Computed values

Within PBEsol, Hf$_3$Si$_3$N$_8$ [Imm2, #44] is found to have an electron band mass of 0.62 m_e.
PbZrO3 [Amm2] (-2.4% uniaxial strain along [100], other dimensions held) was studied in PBE, where its electron band mass equals 0.35 m_e.
Ge2Si5 [Imma] was studied in PBE (remark: doubtful), where its electron band mass equals 0.28 m_e.
Within PBE, CsPbClBr$_2$ [P4/mmm, #123] (-4.5% uniaxial strain along [100]) is found to have an electron band mass of 0.22 m_e.
Cd$_3$SeTe$_2$ [Imm2, #44] was studied in r²SCAN+rVV10, where its electron band mass equals 0.09 m_e.
InAl$_2$N$_3$ [P6$_3$mc, #186] was studied in r²SCAN, where its electron band mass equals 0.24 m_e.
Within r²SCAN, GaAl$_2$B$_2$As$_5$ [Imm2, #44] is found to have an electron band mass of 0.35 m_e.
Al2PAs [R3m] was studied in LDA, where its electron band mass equals 0.31 m_e.